Simulation summary

compound & theory & remark & bond strength as the dissociation enthalpy at T = 298 K [kJ/mol] & reaction entropy ΔS$_r$ (298 K, 1 bar) [J/(mol K)] \\
\hline
gas-phase reaction Pb(OMe)2 → Pb(OMe) + OMe & PBE0-D3(BJ) & not checked against measurements & 254.2 & 157 \\